Computed values

Crystal; Space group; Case; Functional; Remark; Smallest-magnitude principal value of the ¹⁴N hyperfine tensor [MHz]; ¹⁴N principal hyperfine coupling constant (middle by magnitude) [MHz]; Principal ¹⁴N hyperfine coupling constant of largest magnitude [MHz]; Core-polarization correction to the ¹⁴N Fermi-contact hyperfine coupling [MHz]
β-Si3N4; P63/m; Ge on Si's site next to interstitial H, charge 0, spin 1/2, about Cs symmetry, nucleus: N with 3 Si at 1.75 to 1.77 Å, 2.47 Å from the atom with the most spin; HSE06; this charge is never the stable one; 3.69; 3.70; 16.7; -4.13
hexagonal GaN; -; Ga on the N site, charge -1, spin 1/2, about Cs symmetry, nucleus: N with 4 Ga at 1.91 to 1.98 Å, 3.27 Å from the atom with the most spin; HSE06; -; 7.71; 7.76; 12.1; -1.27
sinoite (Si₂N₂O); -; vacancy–F complex (V(Si)–F(O)), charge -2, spin 1/2, about C1 symmetry, nucleus: N with 2 Si at 1.68 Å, with the most spin; HSE06; -; 15.1; 16.4; 126; -35.9
w-AlN; -; P replacing Al, charge -1, spin 1/2, about Cs symmetry, nucleus: N with 1 P at 1.77 Å and 3 Al at 1.88 to 1.95 Å, 1.77 Å from the atom with the most spin, mean of 2 alike; HSE06; this charge is never the stable one; -0.35; -1.20; 6.69; -2.04